Simulation summary

compound; symmetry; case; functional; result
Mg2VAs2O9; I4cm, #108; -; PBE+U; energy of formation -2.31 eV/atom
ScGe2NbO6; Amm2, #38; (001) in-plane biaxial strain of -2%; PET-MAD-S 1.6 (machine-learned potential); volume 13.4 Å³/atom
Sn2CdSe3; P-3m1, #164; -; DFT (PBE); volume 26.5 Å³/atom
Ti4SSe5Te2; Pm; -; PBE+D3(BJ); density of states within about 0.4 eV of the Fermi level 0.594 states/eV per atom